1. wurtzite beryllium oxide in No. 186, Ga substitutional on Be, net charge -1 e: DFT (r2SCAN) Ga displacement from the ideal lattice site 0.13 Å